{"compound": "TiNbAlC", "space_group": "P-6m2", "system": "(11-20) face, 6.1 Å thick", "method": "r2SCAN", "surface energy [J/m2]": 2.66}
{"compound": "MgZnO2", "space_group": "P4/mmm", "system": "(110) surface, 6.4 Å film", "method": "PBEsol", "surface energy [J/m2]": 0.86}